Simulation summary

crystal  case  method  remark  result
Ir thermal ALD on Ir(211) with Ir(CH2CHCH2)3 as the precursor and O3 as the co-reactant  doses: 10 Pa for 2 s then 100 Pa for 10 s, with 5 s purges  a mean-field microkinetic model on RPBE//rev-vdW-DF2 (worse than guessing on published processes)  this model missed its lab check; every site acts as a step edge in the model; the precursor already loosens a ligand as it lands; the model has no sink for the precursor's carbon, so any that stays limits growth; saturation is unsure, as dense layers rebuild the surface; etching; that may be false, as this functional puts deposition too far uphill; etching may be this functional's error  net Ir growth per cycle (300 °C) -5.3e+06 atoms/nm²; net Ir growth per cycle (400 °C) -4.9e+06 atoms/nm²
thermal ALD of IrSi on Si-terminated IrSi(011) (b < a < c) using Ir(Me-amd)(CO)2 followed by SiH3Cl  doses: 10 Pa for 2 s then 100 Pa for 10 s, with 5 s purges, Me-amd: N,N'-dimethylacetamidinate  a mean-field microkinetic model on optB88-vdW//rev-vdW-DF2 (worse than guessing on published processes)  this model missed its lab check; growth from the precursor alone may be false; the precursor already loosens a ligand as it lands; the model has no sink for the precursor's carbon, so any that stays limits growth; some by-products' volatility is assumed; unlimited, CVD-like growth from an endless supply of gas, off the film's composition, with solid C favoured  net Ir growth per cycle (300 °C) 420 atoms/nm²; net Si growth per cycle (300 °C) 89 atoms/nm²; net Ir growth per cycle (400 °C) 13000 atoms/nm²; net Si growth per cycle (400 °C) 720 atoms/nm²